DFT results

Calculations on the reaction 1/2 Cl2(g) → Cl(surface) on Ir(111) slab, initially bare, with Cl surface coverage of 11.8 atoms per square nanometre (0.76 nm² cell) with rev-vdW-DF2//r2SCAN+rVV10 (remark: r2SCAN+rVV10 missed its lab check; a rebuilt layer, which a real surface needn't reach) yield a mean reaction energy (from zero up to this coverage) of -1.30 eV and a mean reaction energy (from 7.9 per nm² up to this coverage) of -0.66 eV.
With r²SCAN, we obtain for an O atom (bonded to 2 In and 2 Zn; 3.72 Å from the defect) at interstitial H (charge +1; as a hydroxyl; nearest metals In at 2.6 Å, Zn at 2.6 Å, In at 2.7 Å, In at 2.8 Å and Ga at 3.2 Å) in amorphous 4:1:1 indium-gallium-zinc oxide (remark: not checked against measurements; a learned potential made the glass; without the cell's charged background, about 0.2 eV higher per unit of positive charge; with the core hole its sign may differ) an initial-state O 1s binding-energy shift (relative to its element's mean in the defect-free film) of -0.12 eV and an initial-state O 1s binding-energy shift (relative to the same atom without the defect) of 0.32 eV.
With PBEsol ΔSCF on r2SCAN+rVV10 geometries, we obtain for a C atom (bonded to 3 H and Si; C-Si 1.84 Å) of intact adsorbed SiMe2(NMe2)2 on amorphous SiO2 after drying, with 1.4 free OH/nm² and exposed, strained Si centers (coverage 0.69 per nm²) (remark: its lab check passed, but had no case like this; one small patch, and a learned potential made the glass; the surface is metastable, as it has a lower form) a core-level C 1s binding energy (from the vacuum level of the adsorbate-free surface, calibrated to one measured line) of 290.23 eV.
Calculations on an N atom (bonded to 2 C and Hf, and to W of the surface; one of 3 alike) of intact adsorbed HfCp(NMe2)3 on bare W(110) slab (coverage 0.88 per nm²) with r2SCAN+rVV10 yield a shortest bond length N-C of 1.46 Å, a longest bond length N-C of 1.47 Å, a bond length N-Hf of 2.21 Å, a bond length N-W (to the surface) of 2.28 Å and a height above the adsorbate-free surface's top heavy atom of 2.4 Å.
With LC-ωPBE-D3(BJ)/SMD//B3LYP-D4, we obtain for the aqueous cleavage of the B-N bond of B(OH)2-NHBH2 (a cluster model of boron nitride) by HF (3 further explicit waters, etchant at 1 mol/L, associative path) (remark: this method missed its lab check) a Gibbs energy of the reactant complex relative to the separated reactants (25 °C) of 25.9 kJ/mol, a Gibbs energy of the first transition state relative to the separated reactants (B-F forms and H transfer, 25 °C) of 59.1 kJ/mol, a Gibbs energy of the first intermediate relative to the separated reactants (adduct, 25 °C) of 40.3 kJ/mol, a Gibbs energy of the second transition state relative to the separated reactants (H transfer, 25 °C) of 65.2 kJ/mol, a Gibbs energy of the second intermediate relative to the separated reactants (adduct, 25 °C) of 45.0 kJ/mol and a Gibbs energy of the product complex relative to the separated reactants (25 °C) of -11.0 kJ/mol.
With rev-vdW-DF2//r2SCAN+rVV10, we obtain for the reaction Mo(CO)6 → Mo(CO)5* + CO* (dissociative adsorption) on clean (111) surface of Cu (0.88 nm² cell) (remark: not checked against measurements) an adsorption energy before reaction (negative if bound) of -0.03 eV, a reaction energy (from the separated reactants to the product) of -1.14 eV and a reaction energy (from the separated reactants to the product, at the best site found) of -1.23 eV.
Calculations on Zn/Zr co-substituted wurtzite AlN with cation-site fractions of 16.7% Zn and 16.7% Zr (stress-free, one quasi-random Al32Zn8Zr8N48 cell) with PBEsol (remark: the same calculation in r2SCAN+rVV10 missed its lab check) yield an optical permittivity perpendicular to c of 5.75 and an optical permittivity along c of 5.99.
Calculations on the gas-phase oxidative addition Ir(hfac)(CO) + SiH4 → IrH(SiH3)(hfac)(CO) (hfac: hexafluoroacetylacetonate) with ωB97M-V//ωB97X-D3(BJ) (remark: this method missed its lab check on transition metals' reaction enthalpies) yield a reaction enthalpy at 298 K of -248.6 kJ/mol, a Gibbs energy of reaction at 100 °C and 1 bar of -194.9 kJ/mol, a Gibbs energy of reaction at 200 °C and 1 bar of -179.9 kJ/mol, a Gibbs energy of reaction at 300 °C and 1 bar of -164.9 kJ/mol and a Gibbs energy of reaction at 400 °C and 1 bar of -150.0 kJ/mol.
With PBE0-D3(BJ)//ωB97X-D3(BJ), we obtain for dissociative electron ionisation of an isolated WCl2Br3 molecule into WCl2Br2⁺, atomic bromine and 2 outgoing electrons (remark: not checked against measurements) a thermochemical threshold energy at 0 K of 10.04 eV.
With LAK on r2SCAN geometries, we obtain for a Ga atom (bonded to 4 O; 3.66 Å from the defect) at interstitial H (charge -1; as H on metal; nearest metals In at 1.8 Å, Ga at 3.0 Å, Ga at 3.0 Å, In at 3.0 Å and Zn at 3.1 Å) in a-InGaZnO4 at a low density of 4.75 g/cm³ (remark: such values missed their lab check; a learned potential made the glass; usually not the lowest form at this charge) a quadrupole coupling C_Q of ⁷¹Ga of 19.8 MHz.
Calculations on Ge–H bond cleavage in the germanium cluster model GeH(GeH3)(OH)-H by HF2⁻ in aqueous solution (3 further explicit waters, etchant at 1 mol/L, direct path with no adduct) with ωB97M-V/C-PCM//B3LYP-D4 (remark: this method missed its lab check; the change with temperature is unreliable; ωB97M-V's barriers for Ge and SiGe are far above those from measured etch rates) yield a log10 of the Eyring rate per bond in s⁻¹ (80 °C, 1 mol/L of etchant) of -6.3.
Calculations on the etch step (*N)3SiF + HF(g) + H2O(g) → (*N)2SiF2 + *NH + H2O(g) (HF breaking the Si-N back bond, with H2O as the proton's relay) on amorphous Si3N4 terminated with 4.3 F atoms and 4.3 NH groups per nm² (at the Si that starts bonded to F at 1.58, N at 1.73, N at 1.77 and N at 1.80 Å, whose 1.77 Å bond breaks, 1.16 nm² cell) with rev-vdW-DF2//r2SCAN+rVV10 (remark: not checked against measurements; its edge-sharing tetrahedra may be unusually reactive; one patch of a glass that a learned potential made; one site of one small amorphous model; the surface is metastable, as it has a lower form) yield a reaction energy (from the separated reactants to the separated products) of -0.67 eV and a reaction energy (from the separated reactants to the adsorbed products, before desorption) of -1.05 eV.
With ωB97M-V//ωB97X-D3(BJ), we obtain for the gas-phase ion-pair formation e⁻ + In(MeCp) → In⁺ + MeCp⁻ + e⁻ (remark: not checked against measurements) a thermochemical threshold energy at 0 K of 7.20 eV.
Calculations on the gas-phase ion-pair formation e⁻ + Mo(NtBu)(OH) → Mo(NtBu)⁺ + OH⁻ + e⁻ with r2SCAN-D4//ωB97X-D3(BJ) (remark: not checked against measurements) yield a thermochemical threshold energy at 0 K of 9.31 eV.
With r2SCAN+rVV10, we obtain for a metal-ferroelectric-metal stack of (001)-oriented Pca2_1 HfO2 and Ni-terminated NiSi2(001) at zero bias (8 cation planes thick, fluorite-type NiSi2 strained to fit the film, abrupt single-domain model, polarization counted from cubic fluorite) (remark: not checked against measurements; the electrode is strained by up to 6.7%) an out-of-plane zero-field polarization of the structure in the film's middle (counted from cubic fluorite) of 58.8 μC/cm², an electric displacement field in the film's middle of 59.1 μC/cm² and an out-of-plane strain in the film's middle (relative to the bulk at the same in-plane lattice) of -0.2 %.
With r²SCAN, we obtain for polar orthorhombic (Pca21) ZrO2 ((111) film at +3% biaxial strain, lowest unconstrained path found for polarization reversal in 32 formula units) (remark: not checked against measurements) a switching barrier of 11.7 meV per formula unit.
Calculations on Al(N(CH3)2)F(ads) on CoAl(110) (Al/Co-terminated) with optB88-vdW//rev-vdW-DF2 (remark: the same calculation in rev-vdW-DF2 missed its lab check) yield a formation energy (against Al(s), CH4(g), NH3(g), HF(g) and H2(g)) of -1.99 eV.
Calculations on the pre-reaction complex of the gas-phase reaction MoOF4 + Si(NH2)(OSiH3)3 → Mo(OSi(OSiH3)3)(NH2)F4 (singlet; second reactant: a molecular model of an amino group on oxide; surface modeled: silicon oxynitride) with PW6B95-D3(BJ)//ωB97X-D3(BJ) (remark: not checked against measurements) yield an enthalpy at 298 K relative to the separated reactants of -58.0 kJ/mol.
Calculations on a nearest-neighbor H_i–C_O pair in monoclinic hafnium(IV) oxide (space group P21/c) (on the O site with 3 Hf neighbours at a mean 2.08 Å, net spin 0 μB at charge +3 and 1 μB at charge +2, in a metastable form at charge +2) with r²SCAN (remark: it has rearranged away from the named sites; one charge is never the lowest (negative U); such values missed their lab check) yield a relaxation energy (charge +3, from the geometry of charge +2) of 1.13 eV, a Huang Rhys factor (charge +3, from the geometry of charge +2) of 37, an effective phonon energy (charge +3, along the +3/+2 configuration coordinate) of 25 meV and an effective phonon energy (charge +2, along the +3/+2 configuration coordinate) of 25 meV.
With TASK on r2SCAN geometries, we obtain for Si (Fd-3m) with As on 0.781% of the Si sites (3.9×10²⁰ cm⁻³) (periodic array of neutral dopants, at the undoped r2SCAN lattice, no spin-orbit coupling) (remark: not checked against measurements) a Fermi level above the conduction band edge (undoped host with as many electrons in rigid bands) of 0.168 eV and a density of states at the Fermi level (undoped host with as many electrons in rigid bands) of 4e+21 per eV per cm³.
With r2SCAN+rVV10, we obtain for Ca/V co-doped zinc-blende AlN (33.3% Ca and 16.7% V, as fractions of cation sites) (stress-free, one quasi-random Al24Ca16V8N48 cell) an effective coordination number of N of 2.9 and a mean bond length of N of 1.894 Å.
Calculations on an In atom (bonded to 6 O; 2.53 Å from the defect) (the lower in shift of 2 such) at interstitial H (charge +1; as a hydroxyl; nearest metals In at 2.5 Å, In at 2.5 Å, In at 3.0 Å, In at 3.0 Å and In at 3.0 Å) in amorphous 5:1:3 indium-gallium-zinc oxide with r²SCAN (remark: not checked against measurements; a learned potential made the glass; without the cell's charged background, about 0.2 eV higher per unit of positive charge; with the core hole its sign may differ) yield an initial-state In 1s binding-energy shift (relative to its element's mean in the defect-free film) of -0.15 eV and an initial-state In 1s binding-energy shift (relative to the same atom without the defect) of -0.07 eV.
Calculations on Co migration by the interstitial mechanism in 4H-SiC (space group P63mc) (path: the lowest for long-range travel within one plane, charge 0) with r²SCAN (remark: the supercell may bias an open shell's anisotropy; not checked against measurements) yield a lowest principal value of the saddle's elastic dipole less the ground state's orientation average (positive if it expands the crystal) of -0.4 eV, a middle principal value of the saddle's elastic dipole less the ground state's orientation average (positive if it expands the crystal) of 9.7 eV and a highest principal value of the saddle's elastic dipole less the ground state's orientation average (positive if it expands the crystal) of 16.2 eV.
Calculations on an As atom (bonded to 2 Ga at 2.44 to 2.48 Å and 2 In at 2.60 to 2.64 Å; 2.1 Å into the In0.5Ga0.5As from the interface) in a stack of Al2O3 on In0.5Ga0.5As(001) with cation termination with HSE06 (remark: one small model of the interface; the alloy is an ordered stand-in) yield an intrinsic-atomic-orbital (IAO) charge of As (ground state) of -0.21 e.